{"formula": "intermetallic Ru2Ni3Al5(100)", "sg": "Cmmm, no. 65", "case": "4.1 Å thin film", "xc": "HISS", "remark": "doubtful: it includes the strain energy of another functional's geometry", "surface energy [J/m²]": 2.41}